Simulation summary

Formula & Symmetry & System & Method & Remark & Result \\
\hline
cubic aluminium phosphide & - & molybdenum on the aluminum site, on 1 of 27 sublattice sites & DFT-PBEsol & doubtful & substitutional energy 3.09 eV \\
TaPd & P4/nmm & gold on the palladium site, on 1 of 16 sublattice sites & DFT-PBEsol & - & substitutional energy 0.51 eV \\
Fe2NiTe2 & - & gallium on the iron site in a sheet, on 1 of 8 sublattice sites & DFT-r2SCAN & doubtful & substitutional energy 0.31 eV \\
Cu2Ga2Se3Te & C2 & - & DFT-r2SCAN & - & unit-cell parameter a 12.65 Å; b 5.708 Å; unit cell dimension c 5.724 Å; conventional unit cell angle β 116.4 ° \\
GaAl3B2P6 & C2 & silicon on the phosphorus site (next to 2 Al and 2 B), on 1 of 18 sublattice sites & optB86b-vdW & doubtful: it includes the strain energy of another functional's geometry & substitutional energy 1.64 eV \\
Hf3Ti2W3C4 & P3m1 & neutral carbon interstitial, supercell size: 48 atoms & DFT-PBEsol & - & density of states N(E) averaged over approximately EF ± 0.4 eV 0.715 states/eV per atom \\
Ba2CaAu3Sn4 & P-4m2 & neutral oxygen at an interstitial site, 30-atom host supercell, chemical potentials taken from the elemental phases & DFT-PBEsol & - & formation energy -3.14 eV \\
Sr2ZnTeO6 & C2/m & silver on the zinc site, on 1 of 4 sublattice sites & DFT-r2SCAN & - & unit-cell parameter a 9.884 Å; b 5.600 Å; unit cell dimension c 5.665 Å; ⟨dNN⟩ (dopant site, 6-fold coordination) 2.207 Å; atomic volume change ΔΩ/Ω0 2.581 % \\